- bare anatase TiO2(001), etch step CHF3(g) → CF2 (near the surface, with no covalent bond to it) + F (on 1 Ti) + H (on 1 O) (CHF3 breaking its C-F bond), 1.28 nm² cell: r2SCAN+rVV10 (remark: the saddle covers only a later part of the step) Bader charge of the reacting Ti at the TS 2.33 e, Bader charge of the reacting O at the TS -1.07 e, Bader charge of the reacting C at the TS 1.46 e, Bader charge of the reacting F at the TS -0.65 e
- bare TiN(100) surface, reaction phenol → C6H5O* + H* (by C-H scission, on the surface's metal atoms), surface cell area 1.16 nm²: r2SCAN+rVV10 net Bader charge of the reacting Ti atom at the TS 1.83 e, net Bader charge of the reacting C atom at the TS -0.24 e, net Bader charge of the reacting H atom at the TS -0.27 e
- bare C54-TiSi2(001) slab, reaction Hf(NMe2)4 → C8H23HfN4* + H* (by C-H scission; Hf(NMe2)4 = tetrakis(dimethylamido)hafnium) at a full inhibitor layer of acetic acid (bound by AcOH → C2H3O2* + H*; 3.2 per nm²), less one molecule per cell,, surface cell area 1.57 nm²: r2SCAN+rVV10 (remark: the slab has a lower form) net Bader charge of the reacting Ti atom at the TS 1.37 e, net Bader charge of the reacting Si atom at the TS -0.61 e, net Bader charge of the reacting C atom at the TS 0.50 e, net Bader charge of the reacting H atom at the TS -0.48 e